{"formula": "a 3-atom Ir cluster on bare IrO2(110)", "case": "lowest form found, unreacted with the surface", "xc": "PBEsol", "remark": "the same calculation in r2SCAN+rVV10 missed its lab check; the thin slab distorts", "energy per atom relative to the bulk metal [eV]": 2.24, "binding energy per atom relative to free atoms (positive = bound) [eV]": 6.13}
{"formula": "hydroxylated (-111) surface of monoclinic HfO2, bearing 2.3 terminal and 2.3 bridging OH groups per square nanometre", "case": "reaction O-H* + Zr(NMe2)4 → O-Zr(NMe2)3* + HNMe2 (first ligand exchange), A = 1.31 nm² per surface cell", "xc": "rev-vdW-DF2//r²SCAN+rVV10", "remark": "not checked against measurements; includes a rearrangement after desorption", "E_des (product) [eV]": -0.16}
{"formula": "a-InGaZnO (In:Ga:Zn = 4:2:3)", "case": "In atom (with a share of the trapped electrons; neighbours O at 2.17, 2.25, 2.28 and 2.53 Å; nearest metal In at 3.10 Å; 3.25 Å from the defect) at an O vacancy (charge 0; the missing O was bonded to 2 In and 2 Zn; nearest metals In at 2.1 Å, Zn at 2.1 Å, Zn at 2.6 Å, In at 3.2 Å and In at 3.5 Å)", "xc": "r²SCAN", "remark": "a learned potential made the glass; it may ionize in a larger cell; includes a lasting rearrangement of the glass", "excess s-electron population in the atomic sphere over that of the same atom in the absence of the defect": 0.22}
{"formula": "amorphous Ga-Zn oxide (Ga:Zn = 5:1)", "case": "O atom (bonded to 2 Ga and 1 Zn at 1.82 to 1.91 Å), defect-free, quenched sample 1", "xc": "HSE06 on r²SCAN geometries", "remark": "such values missed their lab check; a learned potential made the glass", "electric quadrupole coupling constant C_Q of the O-17 nucleus [MHz]": 6.01}